DFT results

substitutional Zn on an Hf site near the amorphous HfO₂/amorphous InGaZn₄O₇ interface, 1.0 Å into the amorphous HfO2 from interface 2, at a site bonded to 7 O | TASK (remark: one site in one model; a metastable level in HSE06; involves a charge at which the stack's own anions bond to each other; the same calculation in HSE06 missed its lab check) | trap energy E_T − E_V for the 0/-1 transition, with respect to the a-InGaZn₄O₇ valence band: 0.97 eV
N on O's site near the interface of amorphous Al2O3 on amorphous InGaZn4O7, 0.3 Å into the amorphous Al2O3 from interface 1 | HSE06 (remark: one site in one model; the glass itself may hold the carrier; includes a wider rearrangement of the stack; an unsure charge correction; this method missed its lab check) | trap energy E_T − E_V for the +5/+4 transition, with respect to the a-InGaZn₄O₇ valence band: 0.83 eV